Calculated properties

Formula, Symmetry, Case, Functional, Result
CuHg2GaSe4, I-4, "Zn incorporated on the Ga sublattice (Zn_Ga), 1 in 5", DFT (PBEsol), calculated gap between filled and empty levels 0.000 eV
hexagonal niobium diboride, -, "neutral B vacancy defect (Vac_B), 24-atom cell", optB88-vdW, density of states within about 0.4 eV of the Fermi level 0.294 states/eV per atom